[r2SCAN+rVV10//rev-vdW-DF2] surface-bound CH3C on the Si-terminated (112) plane of tetragonal-phase MoSi2, 1.24 nm² cell (remark: not checked against measurements; lies above a mixture of thinner and denser layers in rev-vdW-DF2): adlayer formation energy per adsorbate at 4.0/nm², with gaseous CH4 and H2 as reference states = 1.76 eV
[r2SCAN+rVV10//rev-vdW-DF2] an adlayer of Cp on Mo(111), 1.55 nm² cell (remark: not checked against measurements): adlayer formation energy per adsorbate at 0.6/nm², with gaseous CH4 and H2 as reference states = 4.15 eV, adlayer formation energy per adsorbate at 1.3/nm², with gaseous CH4 and H2 as reference states = 4.33 eV, adlayer formation energy per adsorbate at 1.9/nm², with gaseous CH4 and H2 as reference states = 4.41 eV, adlayer formation energy per adsorbate at 2.6/nm², with gaseous CH4 and H2 as reference states = 4.55 eV, adlayer formation energy per adsorbate at 3.9/nm², with gaseous CH4 and H2 as reference states = 4.91 eV, adlayer formation energy per adsorbate at 4.5/nm², with gaseous CH4 and H2 as reference states = 5.22 eV